Simulation summary

Crystal; System; Method; Remark; Energy change of reaction from isolated reactants to adsorbed products [eV]; ΔEr for non-interacting reactants going to non-interacting products [eV]
a-HfO2 (6.7 OH/nm²); "reaction O-[C3H9Si]* + LaCp3 → O-La(C5H5)2* + [C3H9Si]C5H5 (LaCp3 = tris(cyclopentadienyl)lanthanum) at a full inhibitor layer of (dimethylamino)trimethylsilane (bound by SiMe3(NMe2) + H* → SiC3H9* + C2H7N; 2.5 per nm²), less one molecule per cell,, 1.19 nm² cell"; ωB97M-V//r²SCAN+rVV10; "not checked against measurements; one patch of a glass that a learned potential made"; -0.42; 0.17